r²SCAN+rVV10 predicts that the (0001) surface of rhombohedral Bi2Te3 (space group R-3m) has an ionization energy of 5.66 eV. Experiment gives Bi2Te3 (R-3m) an ionisation energy of 5.3 eV (photoemission threshold).